Formula & Case & Method & Remark & Result \\
\hline
α-cristobalite SiO2(101) with 4.9 single silanols per nm² & etch step (*NH)2(*O)SiF + H(g) → (*NH)2SiHF + *O• (H• breaking the Si-O back bond, from the Si side; NH in place of two of the site's O neighbours), 1.63 nm² cell & HSE06-D3(BJ)//r²SCAN+rVV10 & this method missed its lab check on barriers; a lower path may exist; semilocal DFT tends to lower or remove radicals' barriers; the saddle may be that of another motion & activation barrier (from the adsorbed state) 2.26 eV; transition-state energy (relative to the separated reactants) 2.20 eV; reverse barrier (from the adsorbed state) 1.44 eV; overall barrier (largest rise from any state to a later one) 2.26 eV \\
clean Ge(001)-2×1 & reaction H2S(g) → SH* + H* (dissociative adsorption) at the two atoms of one dimer (bare Ge and bare Ge), 2.56 nm² cell & r²SCAN+rVV10 & this method missed its lab check on barriers & activation barrier (from the adsorbed state) 0.32 eV; transition-state energy (relative to the separated reactants) -0.47 eV; reverse barrier 1.26 eV \\
hydroxylated α-Al2O3(0001), with 15.3 bridging OH per nm² & reaction O-H* + SiH3Cl → O-SiH3* + HCl (first ligand exchange), 1.37 nm² cell & HSE06-D3(BJ)//r²SCAN+rVV10 & r2SCAN+rVV10 missed its lab check on barriers & activation barrier (from the adsorbed state) 0.66 eV; transition-state energy (relative to the separated reactants) 0.12 eV; overall barrier (largest rise from any state to a later one, desorption included) 0.73 eV \\
Si(111), with one H on each top Si atom & etch step (*Si)SiBr3 + Br(g) → *Si• + SiBr4(g) (Br• breaking the last Si-Si back bond; once the site has reacted with 2 HBr), 1.15 nm² cell & RPBE//r²SCAN+rVV10 & r2SCAN+rVV10 missed its lab check on barriers; semilocal DFT tends to lower or remove radicals' barriers; the path was followed in a higher electronic state & activation barrier (from the adsorbed state) 0.65 eV \\
β-Si$_{3}$N$_{4}$(0001) with surface group densities of 6.0 nm⁻² for OH and 6.0 nm⁻² for NH & etch step (*N)2(*NH)SiF + HF(g) → (*N)2SiF2···*NH2 (HF adding across the Si-N back bond (to *NH), with a neighbouring group of the surface as the proton's relay), cell area 1.50 nm² & r²SCAN+rVV10 & this method missed its lab check on barriers; the surface is metastable, as it has a lower form & activation barrier (from the adsorbed state) 1.26 eV \\
Si$_{0.5}$Ge$_{0.5}$(100), with OH on each dimer's Si and H on its Ge, on alternate sides of the row & reaction O-H* + SiH3(NiPr2) → O-SiH3* + HNiPr2 (first ligand exchange), 1.22 nm² supercell & ωB97M-V//r²SCAN+rVV10 with a CCSD(T) cluster correction & r2SCAN+rVV10 missed its lab check on barriers; one random arrangement of the alloy & activation barrier (from the adsorbed state) 0.47 eV; transition-state energy (relative to the separated reactants) -0.28 eV; reverse barrier (from the adsorbed products) 0.99 eV; overall barrier (largest rise from any state to a later one, desorption included) 0.47 eV \\
OH/H-terminated AlN(10$\bar{1}$0) (one OH per surface Al, one H per surface N) & etch step *Al + *NH + HCl(g) + H2O(g) → *Al-Cl + *NH-H + H2O(g) (HCl splitting its H-Cl bond over Al and NH, with H2O as the proton's relay), cell area 0.93 nm² & r²SCAN+rVV10 & not checked against measurements; a higher saddle may lie on the way; a lower path may exist; the saddle covers only a later part of the step; the surface is metastable, as it has a lower form & activation barrier (from the adsorbed state) 2.29 eV; transition-state energy (relative to the separated reactants) 1.20 eV \\
fluorinated ($\bar{1}$11)-oriented slab of monoclinic ZrO$_{2}$ with 18.0 × 10¹⁴ fluorine atoms per cm² & ligand transfer F* + AlCl2(CH3) → Cl* + AlFCl(CH3), which hands Cl to a top Zr atom (originally bonded to 5 F and 3 O), 1.33 nm² supercell & ωB97M-V//r²SCAN+rVV10 & r2SCAN+rVV10 missed its lab check on barriers; a higher saddle may lie on the way; the barrier may be largely the molecule's release from another site; the starting site has a lower form; the surface is metastable, as it has a lower form & activation barrier (from the adsorbed state) 0.54 eV; transition-state energy (relative to the separated reactants) -0.91 eV; reverse barrier (from the adsorbed products) 0.55 eV \\
otherwise H-terminated diamond (110) surface & reaction C2H2(g) → C2H2* (addition to dangling bonds; one C atom bonds to each site) at two top atoms that face each other across a trough (bare C and bare C), 1.07 nm² supercell & r²SCAN+rVV10 & this method missed its lab check on barriers & activation barrier (from the adsorbed state) 0.44 eV; transition-state energy (relative to the separated reactants) 0.18 eV; reverse barrier 4.79 eV; overall barrier (largest rise from any state to a later one) 0.44 eV \\
3C-SiC(001)-2×1 with the rest of the surface covered by H & reaction CH3* → CH2* + H* (decomposition of an adsorbed fragment; the group's H moves to a surface Si atom that is bonded to its site) at the two atoms of one dimer (Si-CH3 and bare Si), 1.52 nm² supercell & rev-vdW-DF2//r²SCAN+rVV10 & r2SCAN+rVV10 missed its lab check on barriers & activation barrier 2.23 eV; reverse barrier 1.61 eV \\